crystal	case	theory	remark	result
H at the coherently matched interface of an h-BN bilayer with Cu(111)	one solute per 0.66 nm² of interface, lattice-matched at 1:1 surface cells with a 0° twist, mismatch strain of 0.7% and 0.7% taken up by BN	rev-vdW-DF2	the same calculation in r2SCAN missed its lab check; an idealized interface, with no sites tried inside the BN; includes a transfer of charge that parted faces wouldn't have	Rice-Wang change in the work of separation per solute atom (negative if embrittling) (solute on the BN fracture surface) 2.18 eV
Ti substituting for Sc at the coincidence interface of Al3Sc(111) with Si-terminated 3C-SiC(111)	one solute per 1.16 nm² of interface, lattice-matched at 4:13 surface cells with a 13.9° twist, mismatch strain of 4.1% and 4.1% taken up by SiC	DFT (PBEsol)	the same calculation in r2SCAN missed its lab check; an idealized interface, with no sites tried inside the SiC; the conductor would break within itself first	Rice-Wang change in the work of separation per solute atom (negative if embrittling) (solute on the Al3Sc fracture surface) 0.58 eV
P substituting for Al at the coincidence interface of IrAl(110) with Ta-terminated WC-type TaN(0001)	one solute atom per 1.14 nm², matched at 9:16 surface cells, rotated by 5.9°, TaN strained by -0.4% and -4.2%	RPBE	the same calculation in r2SCAN missed its lab check; an idealized interface, with no sites tried inside the TaN; the conductor would break within itself first	Rice-Wang change in the work of separation per solute atom (negative if embrittling) (solute on the IrAl fracture surface) -0.60 eV
La segregated at the Σ9 (114)[1-10] symmetric tilt grain boundary in bcc Mo	1 solute atom per 0.84 nm²	DFT (PBEsol)	only its sign in r2SCAN was checked against measurements	Rice-Wang change in the work of separation per solute atom (negative if embrittling) (solute left where the cleavage finds it) -1.82 eV